r2SCAN+rVV10 predicts that an O atom (bonded to C, and to Ge of the surface; accepting an H bond from O) of intact adsorbed hexafluoroacetylacetone (enol) on Ge(100)-p(2×2) (clean, buckled dimers) (adsorption density 0.78 nm⁻²) has a r(O-C) of 1.35 Å, a r(O_ads–Ge_surf) of 1.89 Å, an accepted H-bond length (H···acceptor, O donor) of 2.11 Å and a z coordinate relative to the highest non-hydrogen atom of the slab without adsorbate of 1.3 Å.
rev-vdW-DF2 gives MoO₂Br₂* → MoO₂Br* + Br* on Mo(321) precovered with 7.2 CH₃/nm² (lateral cell area: 1.11 nm²) (remark: this method missed its lab check on clean surfaces' barriers; the layer rearranges into a higher form than its reference, and a lower one may exist; the search may have missed a lower arrangement of the layer; the clean surface's value is doubtful; further bonds break past the saddle) a transition-state energy relative to that on the clean surface, both referenced to the gas phase of 3.40 eV.
DFT-PBEsol predicts that the band of the Hf-O stretch of O bonded to Hf and Mo (mixed with the antisymmetric Hf-N stretch of NH bonded to two Hf and Mo; the higher in wavenumber of 2 such; one mode per cell) at the reacting site after the step N-H* + MoO2Cl2 → N-MoO2Cl* + HCl on monoclinic HfO₂(001) surface after amination, with 3.8 bridging NH₂ per nm² and 3.8 bridging OH per nm² (A_cell = 1.1 nm²) (remark: not checked against measurements; the product may have lower forms; less sure, as it couples to atoms that were held; rough, from few k-points) has an in-plane IR intensity per cell (x + y) of 120 km/mol.
r2SCAN ΔSCF on r2SCAN+rVV10 geometries predicts that a Cl atom (bonded to Si, and to Ta of the surface; one of 2 alike) of intact adsorbed SiH2Cl2 on TaN(100) (cubic, clean, distorted) (adsorption density 0.65 nm⁻²) (remark: not checked against measurements; the thin slab distorts; the surface is metastable, as it has a lower form; the slab is probably too thin, so it may be 0.4 eV off; at best metastable, as a reacted form is lower) has a Cl 2p3/2 binding energy shift relative to Cl bonded to Si in gas-phase SiH₂Cl₂ (work function of the adsorbate-free surface added) of -3.31 eV, a Cl 2p3/2 BE shift, initial-state part (adsorbate-free surface WF added, reference: Cl bonded to Si in gas-phase SiH₂Cl₂) of -0.74 eV and a Cl 2p3/2 BE shift due to final-state effects, referenced to Cl bound to Si in SiH₂Cl₂ vapor (WF of the adsorbate-free surface added to the BE) of -2.57 eV.
PBE0-D3(BJ)//ωB97X-D3(BJ) predicts that the gas-phase silylation MoBr4 + SiH2Cl2 → Mo(SiHCl2)Br3 + HBr (remark: not checked against measurements) has an enthalpy change from reactants to products at 298 K of 78.4 kJ mol⁻¹.
PBEsol at r2SCAN's lattice gives the (Mg_Si + Si_C) complex in 4H-silicon carbide (4H polytype, charge state +3, point group Cs) an average Si–C bond length over 3 bonds to the defect Si of 1.845 Å.
r2SCAN ΔSCF gives an O atom (bonded to 2 Si at 1.64 to 1.66 Å with an angle of 123°; 2.8 Å from the defect's centre; 3.2 Å into the amorphous SiO2 from the electrode's outer plane) at N on O's site (1.5 Å outside the electrode's outer plane) in a stack of amorphous SiO2 between Mo(110) electrodes with 1.8 more O per nm² (remark: atoms' shifts narrowly missed their lab check; one small model of the interface; the stack has a lower, rebuilt form) an O 1s CLS vs. the same atom with the defect absent of -0.30 eV.
r2SCAN with semicore states predicts that an In atom (bonded to 6 O at 2.15 to 2.25 Å) in amorphous In-Zn oxide (In:Zn = 2:1) (defect-free, quenched sample 7) (remark: such values missed their lab check, which had only other elements; a learned potential made the glass) has a ¹¹⁵In quadrupolar coupling constant C_Q of -111 MHz.
r2SCAN with half a core hole predicts that an O atom (neighbours In at 2.09 Å (which has 6 O), In at 2.10 Å (5 O), In at 2.29 Å (6 O), In at 2.29 Å (5 O)) in amorphous In-Ga-Zn oxide (In:Ga:Zn = 3:1:1) (defect-free, quenched sample 8, 1 eV broadening, energy scale calibrated to ZnO's measured peak) (remark: not checked against measurements; a learned potential made the glass) has an O K-edge absorption cross section at the 1st of 3 peaks of 1.25 Mb, a maximum cross-section σ_max of O K-edge absorption peak 2 of 3 of 0.86 Mb and a photoabsorption cross-section σ at the 3rd of 3 O K-edge peaks of 0.93 Mb.
rev-vdW-DF2 predicts that CN/Ni₂Al₃(10-11) adlayer system with Al termination (lateral cell area: 1.21 nm²) (remark: not checked against measurements) has a mean formation energy per adsorbate at 0.8 per nm², referenced to CH₄(g), NH₃(g) and H₂(g) of 1.68 eV, a mean formation energy per adsorbate at 4.1 per nm², referenced to CH₄(g), NH₃(g) and H₂(g) of 1.87 eV, a mean formation energy per adsorbate at 5.8 per nm², referenced to CH₄(g), NH₃(g) and H₂(g) of 2.01 eV and a mean formation energy per adsorbate at 8.3 per nm², referenced to CH₄(g), NH₃(g) and H₂(g) of 2.32 eV.
HSE06 ΔSCF on r2SCAN geometries predicts that an O atom (neighbours Zn at 1.97 Å (which has 4 O), Zn at 1.97 Å (4 O), Zn at 2.03 Å (5 O), In at 2.26 Å (6 O); 3.99 Å from the defect) at an O vacancy holding one H (charge -1; as H on metal; the missing O was bonded to 4 In; nearest metals In at 1.5 Å, In at 2.1 Å, In at 2.2 Å, In at 2.5 Å and Zn at 3.7 Å) in amorphous oxide with a metal composition of In:Ga:Zn = 5:1:6 (remark: not checked against measurements; a learned potential made the glass; it may ionize in a larger cell; metals trap two of the electrons, and in HSE06 such forms are almost never as stable as charge +1; without the cell's charged background, about 0.2 eV higher per unit of positive charge) has an O 1s XPS binding energy shift vs. the mean over O atoms in the defect-free film of -0.21 eV.
rev-vdW-DF2 gives the band of the Hf-O stretch of OH bonded to Hf (the 3rd highest in wavenumber of 3 such; one mode per cell) at the reacting site after the step O-Hf(C5H5)(OH)2* + H2O → O-Hf(OH)3* + CpH (earlier: HfCp(NMe2)3 binds at O-H and loses NMe2 as HNMe2, then H2O replaces the grafted group's NMe2 with OH, releasing HNMe2 (twice)) on α-cristobalite SiO₂(101) surface with 4.9 single silanol groups per nm² (A_cell = 1.6 nm²) (remark: such values missed their lab check in r2SCAN+rVV10; the product may have lower forms; less sure, as it couples to atoms that were held) a vibrational frequency in the harmonic approximation of 562 1/cm.
RPBE gives hexagonal vanadium aluminum carbide (V₂AlC) (space group P6₃/mmc) (Mₙ₊₁AXₙ structure, (0001) plane sheared along [1-100], remaining stresses relaxed to zero) (remark: not checked against measurements) an engineering shear strain γ at the ideal shear strength of 11.8 %.
DD-PBE0 on HSE06 geometries gives the (F_O + Hᵢ) complex in zircon (ZrSiO₄) (charge -1, spin 1/2, about C1 symmetry, nucleus: F with 1 Si at 1.96 Å, 1 H at 2.03 Å and 2 Zr at 2.25 to 2.30 Å, part of the defect, 2.3 Å from the atom with the most spin) an isotropic ¹⁹F hyperfine coupling constant of 8.67 MHz, an axial component b of the fluorine-19 hyperfine interaction (A∥ = a_iso + 2b) of 12.5 MHz and an integrated spin magnetization in the atom's Voronoi volume of 0.022 electrons.
DFT-HSE06 gives I_C in diamond (carbon) (using elemental reference phases for the atomic chemical potentials) (remark: not converged with the cell's size; not checked against measurements) a formation energy (E_F = E_g/2) of 23.09 eV, a favoured charge state with the Fermi energy at the middle of the band gap of 1 e, an energy of formation for net charge +3 with the electron chemical potential at the VBM of 17.72 eV, an energy of formation for net charge +2 with the electron chemical potential at the VBM of 18.53 eV and an energy of formation for net charge +1 with the electron chemical potential at the VBM of 20.44 eV.
rev-vdW-DF2 gives H absorbed interstitially below the stepped Rh(211) surface (7 H adatoms per cell (9.9 nm⁻²), the most weakly bound one moved to its preferred site between 2.15 and 4.3 Å deep while the rest remain adsorbed) a height of H relative to the top atomic plane of the clean surface of -3.74 Å, a distance from the hydrogen atom to its nearest rhodium neighbor of 1.93 Å, a distance between H and its nearest H neighbour in the adsorbed layer of 4.55 Å and a partial charge on H from Bader analysis of -0.06 e.
r2SCAN + T-matrix and Boltzmann transport predicts that B on In's site in bixbyite In2O3 (space group Ia-3) (C2-symmetric In site, charge +3, 1 unpaired electron, B relaxed off the site, no free-carrier scattering) (remark: this method missed its lab check on dopants that give free carriers; the defect's scattering is probably a little low; leaves out scattering by the defect's spin or reorientation) has a n_defect for a 10% reduction in κ_L at 300 K of 2.2e+19 per cm³ and a n_defect for a 50% reduction in κ_L at 300 K of 3.9e+20 per cm³.
r2SCAN on HSE06 geometries predicts that the (Hf_Al + Hᵢ) complex in wurtzite aluminum nitride (charge +1, spin 1/2, about Cs symmetry, nucleus: H with 2 Al at 2.00 to 2.01 Å, 4 N at 2.04 to 2.29 Å and 1 Hf at 2.08 Å, part of the defect and with the most spin) (remark: this charge is never the stable one) has an isotropic ¹H HFCC a_iso of 1028 MHz, a ¹H anisotropic hyperfine constant b (A∥ = a + 2b) of 3.91 MHz and an integrated spin magnetization in the atom's Voronoi volume of 0.482 electrons.
PW6B95-D3(BJ)//ωB97X-D3(BJ) predicts that the reactant complex of the gas-phase abstraction Rh(Me-amd)(CO)2 + O → Rh(CH3NC(CH2)NCH3)(CO)2 + OH (triplet; Me-amd: N,N'-dimethylacetamidinate) (remark: not checked against measurements) has a H_rel (298 K, separated reactants as zero) of -97.2 kJ mol⁻¹.
DFT-r2SCAN predicts that a Zn atom (bonded to 4 O; 3.45 Å from the defect) at an O vacancy (charge 0; the missing O was bonded to 1 In, 1 Ga and 1 Zn; nearest metals Ga at 1.4 Å, Zn at 1.6 Å, In at 2.1 Å, Zn at 3.3 Å and Zn at 3.4 Å) in amorphous oxide with a metal composition of In:Ga:Zn = 5:1:3 (remark: such values missed their lab check; a learned potential made the glass) has a nuclear quadrupole coupling constant C_Q of ⁶⁷Zn of -20.3 MHz and an electric field gradient asymmetry parameter of 0.62.
r2SCAN on HSE06 geometries predicts that the (La_Zr + N_O) complex in ordered Hf₀.₅Zr₀.₅O₂ (space group Pc) (polar orthorhombic phase, Hf and Zr in alternate (001) planes, charge +1, spin 1/2, on the O site with 2 Hf and 2 Zr at a mean 2.19 Å, about C1 symmetry, nucleus: Hf with 7 O at 1.99 to 2.45 Å and 1 N at 2.14 Å, 2.14 Å from the atom with the most spin) has an integrated spin magnetization in the atom's Voronoi volume of -0.006 electrons.
ωB97M-V//ωB97X-D3(BJ) gives the gas-phase protolysis HfI4 + (CH3)3CNH2 → Hf((CH3)3CNH)I3 + HI an Eckart transmission coefficient for the highest-energy transition state at 100 °C of 1, an Eckart transmission coefficient for the highest-energy transition state at 200 °C of 1, an Eckart transmission coefficient for the highest-energy transition state at 300 °C of 1 and an Eckart transmission coefficient for the highest-energy transition state at 400 °C of 1.
r2SCAN+rVV10 predicts that a neutral S atom on Si's site in H-terminated Si(001)-(2×1) under −3.0% biaxial strain (lateral cell size 2.22 nm²) (remark: a carrier lies partly on the slab's underside; a state is metallic, and so sensitive to the k-mesh) has a Hirshfeld charge of the S atom (in the top atomic layer, without that site's H) of -0.01 e.
HSE06+D3(BJ) gives an O vacancy near the interface of amorphous Al2O3 on monolayer MoS2 (3.7 Å into the amorphous Al2O3 from interface 1, total charge +1, reaction: H in the O vacancy → the vacancy + H on a nearby anion) (remark: one path at one site in one model; not checked against measurements) a forward activation energy of 3.08 eV, a reverse reaction barrier of 0.32 eV and an energy of reaction (final minus initial state) of 2.76 eV.
BEEF-vdW on rev-vdW-DF2 geometries gives an ordered monolayer of the alkyne C14H26 (R-C≡CH → RCC* + ½ H2, R = dodecyl) on bare Ni(111) (remark: not checked against measurements; a small difference, which magnifies errors) an energy change per molecule added on taking the packing density from 3.85 to 4.81 per nm² (negative if energy is released) of -1.1 eV and an energy change per molecule added on taking the packing density from 4.81 to 5.50 per nm² (negative if energy is released) of -1.8 eV.
ωB97X-D3(BJ) gives the product complex of the gas-phase ligand exchange Co(Me-amd)2 + SiH2Cl2 → Co(Me-amd)Cl + SiH2ClN(C(CH3)(NCH3))(CH3) (quartet; Me-amd: N,N'-dimethylacetamidinate) a silicon–nitrogen distance for the bond that the reaction forms of 1.75 Å and a Mayer bond order for the silicon–nitrogen bond established in the course of the reaction of 0.97.
HSE06 + transition-state theory with r2SCAN prefactors gives an H-occupied O vacancy in amorphous In-Sn oxide with In:Sn = 5:1 (site-averaged) (remark: a learned potential made the glass; not checked against measurements; in r2SCAN it would probably ionise first at some sites) an order of magnitude (log10) of the per-second rate of the lowest-barrier hop from H on metal to hydroxyl at 100 °C, charge +1 of -1.7, an order of magnitude (log10) of the per-second rate of the lowest-barrier hop from H on metal to hydroxyl at 250 °C, charge +1 of 2.6 and an order of magnitude (log10) of the per-second rate of the lowest-barrier hop from H on metal to hydroxyl at 400 °C, charge +1 of 5.0.
DFT-HSE06 predicts that interstitial O near the interface of amorphous HfO2 on amorphous InGa3Zn2O8 (2.5 Å into the amorphous HfO2 from interface 1, bonded to 2 Hf + 1 O at charge +2, bonded to 3 Hf + 1 Zn at charge -2, Fermi level at the VBM of amorphous InGa3Zn2O8, against O2 molecules) (remark: one site in one model; the defect moves or rebonds away from this site; not checked against measurements) has a formation energy of the defect with charge q = +1 of -0.14 eV, a formation energy of the defect with charge q = 0 of 0.96 eV and a formation energy of the defect with charge q = -1 of 3.79 eV.
optB88-vdW//rev-vdW-DF2 gives AlH(CH₃) on CO-covered, Al-terminated RuAl(100) (CO coverage 11.2 nm⁻²) (lateral cell area: 1.07 nm²) (remark: the same calculation in rev-vdW-DF2 missed its lab check on clean surfaces; the layer rearranges into a higher form than its reference, and a lower one may exist; an adsorbed state may be short-lived; it binds differently on the clean surface) a shift in adsorption energy vs. the clean surface (positive if weaker) of 0.62 eV.
PBEsol ΔSCF on r2SCAN+rVV10 geometries predicts that a surface Ti atom (bonded to 4 O, and to N of the adsorbate; 0.9 Å below the adsorbate-free surface's top heavy atom) beside the adsorbed product of the step Hf(NMe2)3* → Hf(NMe2)2* + NMe2* (earlier: Hf(NMe2)4 dissociates at its bond to NMe2) on clean (101) face of TiO₂ in the anatase structure (adsorption density 0.86 nm⁻²) (remark: its lab check passed, but had no case like this; its calibration, in a metal, may not carry over; the product may have lower forms; less sure, as electrons probably drifted into a level that the hole pulls down; less sure for a transition metal in a compound) has a BE(Ti 2p3/2) relative to E_vac of the surface prior to adsorption (single-line experimental calibration) of 462.27 eV.
PBEsol ΔSCF on r2SCAN+rVV10 geometries gives a surface W atom (bonded to 10 W, and to Cl and Si of the adsorbate; 0.1 Å above the adsorbate-free surface's top heavy atom) beside intact adsorbed SiH2Cl2 on adsorbate-free W (110) facet (adsorption density 0.88 nm⁻²) (remark: its lab check passed, but had no case like this; at best metastable, as a reacted form is lower) a W 4f7/2 binding energy (referenced to the Fermi level, calibrated to one measured line) of 31.31 eV and a W 4f7/2 core-level shift with respect to the substrate line of -0.08 eV.
r2SCAN+rVV10 predicts that the etch step (*Si)SiF3 + H2O(g) → *SiH + SiF3(OH)(g) (H2O breaking the last Si-Si back bond; once the site has reacted with 2 F2) on Si(110) surface with each topmost Si atom bonded to one F atom (1.25 nm² slab model) (remark: not checked against measurements) has a reactant adsorption energy (negative if bound) of -0.25 eV.